{"compound": "(111) surface of silicon with one H atop every top-layer Si atom", "system": "etch step (*Si)3SiH + H2O(g) + NH3(g) → (*Si)3Si(OH) + H2(g) + NH3(g) (H2O replacing H, with NH3 as the proton's relay), 1.15 nm² surface cell", "method": "r2SCAN+rVV10", "remark": "the saddle covers only part of the step", "silicon-oxygen distance in the transition-state geometry, for the bond that forms [Å]": 1.71, "nitrogen-hydrogen distance in the transition-state geometry, for the bond that forms [Å]": 1.02, "H-H distance at the transition state (a bond that the reaction forms) [Å]": 1.09, "O-H separation at the saddle point (bond broken in the reaction) [Å]": 2.30, "N-H separation at the saddle point (bond broken in the reaction) [Å]": 1.22, "Si-H separation at the saddle point (bond broken in the reaction) [Å]": 1.72}